{"compound": "bare Co(0001) surface", "system": "band of the symmetric Co-O stretch of O bonded to three Co (one mode per cell) at the reacting site after the step MoO2Cl2 → MoOCl2* + O*, simulation cell of 0.8 nm²", "method": "r2SCAN+rVV10", "remark": "not checked against measurements; the product may have lower forms", "IIR per cell (E ⊥ surface) [km/mol]": 3.2}
{"compound": "bare Mo(110) surface", "system": "band of the symmetric N-H stretch of NH2 bonded to two Mo (2 modes per cell) at the reacting site after the step N2H4 → NH2* + NH2* (N2H4 dissociates at its N-N bond), simulation cell of 1.1 nm²", "method": "PBEsol", "remark": "not checked against measurements; the product may have lower forms", "IIR per cell (E ⊥ surface) [km/mol]": 0.2}
{"compound": "hydroxylated monoclinic ZrO2(-111), with 4.5 bridging OH per nm²", "system": "band of the bend of OH bonded to Hf and two Zr (the lower in wavenumber of 2 such; one mode per cell) at the reacting site after the step O-HfCl3* + H2O → O-HfCl2(OH)* + HCl (earlier: HfCl4 binds at O-H and loses Cl as HCl), 1.3 nm² cell", "method": "PBEsol", "remark": "not checked against measurements; the product may have lower forms; rough, from few k-points", "integrated IR absorption intensity per cell, summed over both in-plane polarisations [km/mol]": 45}
{"compound": "SiO₂(101) (α-cristobalite, 4.9 single silanols/nm²)", "system": "band of the symmetric Si-C stretch of CH3 bonded to Si (mixed with the symmetric Si-O stretch of O bonded to two Si; one mode per cell) at the reacting site before the step O-SiMe3* + ZrCp(NMe2)3 → O-Zr(C5H5)(NMe2)2* + SiMe3(NMe2) (earlier: SiMe3(NMe2) binds at O-H and loses NMe2 as HNMe2), simulation cell of 1.6 nm²", "method": "PBEsol", "remark": "not checked against measurements; less sure, as it couples to atoms that were held; rough, from few k-points", "integrated IR absorption intensity per cell, summed over both in-plane polarisations [km/mol]": 1.1}
{"compound": "β-Si₃N₄(0001) with surface densities of 6.0 nm⁻² for NH₂ and 6.0 nm⁻² for NH", "system": "band of the twist of CH2 bonded to C and N (mixed with the rock of CH3 bonded to C; the lower in wavenumber of 2 such; one mode per cell) at the reacting site before the step N-Hf(NH2)(NEtMe)2* + NH3 → N-Hf(NH2)2(NEtMe)* + HNEtMe (earlier: Hf(NEtMe)4 binds at N-H and loses NEtMe as HNEtMe, then NH3 replaces the grafted group's NEtMe with NH2, releasing HNEtMe), simulation cell of 1.5 nm²", "method": "PBEsol", "remark": "not checked against measurements", "IIR per cell (E ⊥ surface) [km/mol]": 0.2}
{"compound": "hydroxylated anatase TiO2(001), with 4.7 terminal OH per nm²", "system": "band of the torsion of OH bonded to Ti (mixed with the bend of OH bonded to Ti; the higher in wavenumber of 2 such; one mode per cell), 1.3 nm² cell", "method": "r2SCAN+rVV10", "remark": "not checked against measurements; the real surface's full reconstruction is left out", "IIR per cell (E ⊥ surface) [km/mol]": 0.0}
{"compound": "clean Si(001)-2×1", "system": "band of the Si-H stretch of SiH bonded to three Si (one mode per cell) at the reacting site after the step GeH3CH3(g) → GeH2CH3* + H* (at the two atoms of one dimer (bare Si and bare Si)), 2.4 nm² cell", "method": "PBEsol", "remark": "not checked against measurements; the product may have lower forms", "IIR per cell (E ⊥ surface) [km/mol]": 10}
{"compound": "hydroxylated α-Al2O3(0001), with 15.3 bridging OH per nm²", "system": "band of the Hf-Cl stretch of Cl bonded to Hf (one mode per cell) at the reacting site before the step O-H* + (O)2HfCl2* → (O)3HfCl* + HCl (earlier: HfCl4 binds at O-H and loses Cl as HCl, then the grafted group loses Cl as HCl to another O-H), 1.4 nm² cell", "method": "PBEsol", "remark": "not checked against measurements; less sure, as it couples to atoms that were held; rough, from few k-points", "integrated IR absorption intensity per cell, summed over both in-plane polarisations [km/mol]": 18}
{"compound": "hydroxylated m-HfO₂(-111) with 2.3 terminal and 2.3 bridging OH groups per nm²", "system": "band of the Hf-O stretch of O bonded to two Hf and Ru (mixed with the skeletal bend at Hf bonded to six O; one mode per cell) at the reacting site after the step O-H* + Ru(EtCp)(dmpd) → O-Ru(EtCp)* + Hdmpd (dmpd = 2,4-dimethylpentadienyl), simulation cell of 1.3 nm²", "method": "PBEsol", "remark": "not checked against measurements; the product may have lower forms; less sure, as it couples to atoms that were held", "IIR per cell (E ⊥ surface) [km/mol]": 51}
{"compound": "bare Rh(111) surface", "system": "band of the antisymmetric deformation of CH3 bonded to three Rh (2 modes per cell) at the reacting site after the step InMe3 → InMe2* + Me*, simulation cell of 1.0 nm²", "method": "PBEsol", "remark": "not checked against measurements; the product may have lower forms", "IIR per cell (E ⊥ surface) [km/mol]": 0.1}
{"compound": "4H-SiC(0001) surface with each topmost Si atom terminated by one OH group", "system": "band of the bend of OH bonded to Si (the lower in wavenumber of 2 such; 10 modes per cell) at the reacting site before the step O-H* + HfCl4 → O-HfCl3* + HCl, simulation cell of 1.0 nm²", "method": "rev-vdW-DF2", "remark": "not checked against measurements; an idealized termination", "IIR per cell (E ⊥ surface) [km/mol]": 3.4}
{"compound": "amorphous InGaZnO₄ surface model (OH coverage = 6.9 nm⁻²)", "system": "band of the antisymmetric W-F stretch of F bonded to W (mixed with the W-O stretch of OH bonded to Ga and W; the lower in wavenumber of 2 such; one mode per cell) at the reacting site before the step O-WF5* + H2O → O-WF4(OH)* + HF (earlier: WF6 binds at O-H and loses F as HF), simulation cell of 1.2 nm²", "method": "r2SCAN+rVV10", "remark": "not checked against measurements; one small patch, and a learned potential made the glass; less sure, as it couples to atoms that were held", "IIR per cell (E ⊥ surface) [km/mol]": 8.8}
{"compound": "bare Ru(0001) surface", "system": "band of the symmetric Ru-C stretch of CH2 bonded to C and three Ru (mixed with the skeletal bend at Ru bonded to C and 9 Ru; one mode per cell) at the reacting site after the step ZnEt2 → ZnEt* + Et*, simulation cell of 1.0 nm²", "method": "r2SCAN+rVV10", "remark": "not checked against measurements; the product may have lower forms", "IIR per cell (E ⊥ surface) [km/mol]": 0.1}
{"compound": "Si0.5Ge0.5(100), with OH on each dimer's Si and H on its Ge, on alternate sides of the row", "system": "band of the rock of CH3 bonded to N (mixed with the antisymmetric deformation of CH3 bonded to N; the highest in wavenumber of 3 such; 3 modes per cell) at the reacting site after the step O-H* + Hf(NMe2)4 → O-Hf(NMe2)3* + HNMe2, 1.2 nm² cell", "method": "PBEsol", "remark": "not checked against measurements; one random arrangement of the alloy; the product may have lower forms; rough, from few k-points", "integrated IR absorption intensity per cell, summed over both in-plane polarisations [km/mol]": 170}
{"compound": "bare Ir(111) surface", "system": "band of the C-C stretch of CH bonded to two C and Ru (mixed with the bend of CH bonded to two C and Ru; the lower in wavenumber of 2 such; 5 modes per cell) at the reacting site after the step Ru(EtCp)2 → C14H17Ru* + H* (Ru(EtCp)2 dissociates at a C-H bond of an ethyl's CH3), simulation cell of 1.0 nm²", "method": "r2SCAN+rVV10", "remark": "not checked against measurements; the product may have lower forms", "IIR per cell (E ⊥ surface) [km/mol]": 0.8}
{"compound": "2×1-reconstructed (100) face of germanium with each row consisting of identically oriented SH–Ge–Ge–H dimers", "system": "band of the skeletal bend at Hf bonded to three N and S (mixed with the skeletal bend at N bonded to two C and Hf; torsion of CH3 bonded to N; one mode per cell) at the reacting site after the step S-H* + Hf(NMe2)4 → S-Hf(NMe2)3* + HNMe2, simulation cell of 1.3 nm²", "method": "PBEsol", "remark": "not checked against measurements; the product may have lower forms", "IIR per cell (E ⊥ surface) [km/mol]": 7.3}